We ran PBE0-D3(BJ)//ωB97X-D3(BJ) (ωB97X-V for some structures) on the gas-phase oxidative addition Ru(PhEt) + NH3 → RuH(PhEt)(NH2) (PhEt: ethylbenzene) (remark: the same calculation in ωB97M-V missed its lab check on transition metals' reaction enthalpies) and found that its reaction enthalpy at 298 K is -162.5 kJ/mol.
When the gas-phase dissociative electron attachment e⁻ + HfMeCl2 → HfMeCl⁻ + Cl is calculated with r²SCAN-D4//ωB97X-D3(BJ) (remark: not checked against measurements), the thermochemical threshold energy at 0 K is 4.70 eV.
When Hf₀.₇₅Zr₀.₂₅O₂ in space group Pca2₁ (No. 29) (σ = 0, single SQS configuration, Hf₂₄Zr₈O₆₄) is calculated with r²SCAN+rVV10, the mean static permittivity (at fixed strain) is 21.9, the static permittivity along the long axis a (at fixed strain) is 19.4, the static permittivity along b (at fixed strain) is 23.8 and the static permittivity along the polar axis c (at fixed strain) is 22.5.
We ran transition-state theory on rev-vdW-DF2//r²SCAN+rVV10 on the reaction SiMe2(nBu)(NMe2) → SiC8H21N(H)* (in which the surface's O-H bond parts, with what it took from the surface in brackets; SiMe2(nBu)(NMe2) = butyl(dimethylamino)dimethylsilane) on amorphous SiO₂ surface bearing 4.1 OH groups per nm² (A = 1.45 nm², P = 10 Pa) (remark: this method missed its lab check on sticking probabilities; one patch of a glass that a learned potential made; the product can fall back, so it assumes a further step that takes 1 s; the saddle may be that of another motion; the slab has a lower form) and found that its log10 of the net rate per site in s⁻¹, ignoring competing reactions (150 °C) is -0.1, its log10 of the net rate per site in s⁻¹, ignoring competing reactions (250 °C) is -3.2, its log10 of the net rate per site in s⁻¹, ignoring competing reactions (350 °C) is -5.3 and its log10 of the net rate per site in s⁻¹, ignoring competing reactions (450 °C) is -6.8.
When Zr-substituted perovskite CaTiO₃ (4 Zr on Ti sites per 8 formula units) (single SQS, zero stress, space group P1) is calculated with DD-PBE0 on r²SCAN+rVV10 geometries (remark: not checked against measurements), the calculated band gap is 4.8 eV.
When an O atom (bonded to 2 In and 2 Zn; 3.91 Å from the defect) at an O vacancy holding one H (charge +1; as H on metal; the missing O was bonded to 1 In, 1 Ga and 2 Zn; nearest metals Zn at 1.6 Å, In at 2.0 Å, Ga at 2.5 Å, Zn at 3.1 Å and Zn at 3.3 Å) in a-InGaZnO (In:Ga:Zn = 1:1:2) is calculated with r²SCAN (remark: such values missed their lab check; a learned potential made the glass; includes a lasting rearrangement of the glass), the quadrupole coupling C_Q of ¹⁷O is -1.97 MHz and the field-gradient asymmetry η is 0.63.
When a Ti-for-In substitution paired with interstitial O (Ti(In)–Oᵢ) in c-In₂O₃ (charge 0, spin 1/2, on the In site with 6 O at a mean 2.19 Å, about C1 symmetry, nucleus: O with 1 Ti at 2.10 Å, 3 In at 2.12 to 2.23 Å and 1 O at 2.40 Å, 2.4 Å from the atom with the most spin) is calculated with HSE06 (remark: this charge is never the stable one), the principal ¹⁷O hyperfine value (smallest in size) is -4.52 MHz, the principal ¹⁷O hyperfine value (middle in size) is -4.93 MHz, the principal ¹⁷O hyperfine value (largest in size) is -21.4 MHz and the core-polarization part of the isotropic ¹⁷O hyperfine coupling is 4.62 MHz.
We ran LDA on r²SCAN+rVV10 geometries on an M-phase (P21/c) Hf₀.₅Zr₀.₅O₂ (1̄01) film with 8 layers of metal ions and vacuum on both sides (clean slab, Hf planes alternating with Zr planes, in-plane lattice optimized, areas referred to the as-cut slab) (remark: not checked against measurements) and found that its surface energy (mean of both faces) is 1.5 J/m2, its energy relative to the bulk monoclinic (P21/c) phase is 423.0 meV per cation and its magnitude of the difference between its faces' vacuum levels is 0.00 eV.
We ran ωB97M-V/C-PCM//B3LYP-D4 on Si-O bond breaking by acid hydrolysis (H₃O⁺, aqueous) in the Si(OH)₃-OSi(OH)₃ cluster model of SiO₂ (associative attack at 1 molar etchant, with 2 more water molecules included explicitly) (remark: this method missed its lab check; in ωB97M-V/SMD it lies below a neighboring minimum, so is no barrier from that side; probably too high, as the hydronium must stay beside the bond) and found that its Gibbs energy of the first transition state relative to the separated reactants (Si-O forms and H transfer, 25 °C) is 71.7 kJ/mol.
When the reaction Al(CH3)3(g) → Al(CH3)2* + CH3* (dissociative adsorption; Al(CH3)2 goes to the N atom and CH3 to the Al atom) at two bonded surface atoms (bare Al and bare N) on bare AlN(101̄0) (slab model with a 1.23 nm² lateral cell) is calculated with rev-vdW-DF2//r²SCAN+rVV10 (remark: r2SCAN+rVV10 missed its lab check on barriers), the activation barrier (from the adsorbed state) is 0.05 eV, the transition-state energy (relative to the separated reactants) is -2.66 eV and the reverse barrier is 0.15 eV.
When a Sb-for-Al substitution (Sb(Al)) in sapphire (Al₂O₃) (μ_tot(q = +2) = 0 μB, μ_tot(q = +1) = 1 μB) is calculated with HSE06 (remark: one charge is never the lowest (negative U); such barriers missed their lab check, and real ones can be far lower), the Marcus capture barrier (electron capture at charge +2) is 0.45 eV, the classical capture barrier from the configuration-coordinate curves (hole capture at charge +1) is 1.15 eV and the Marcus capture barrier (hole capture at charge +1) is 0.79 eV.
We ran r²SCAN with HSE06 band edges on Li on Ge's site in zinc-blende GeSi (F-43m) and found that its highest stable charge is 0.00 e.